Calculated properties

* diamond (carbon), +4.5% uniaxial strain along [001], other dimensions held: DFT (PBEsol) computed Eg 3.4 eV [measured: unstrained C (diamond, Fd-3m): band gap = 5.5 eV (300 K)]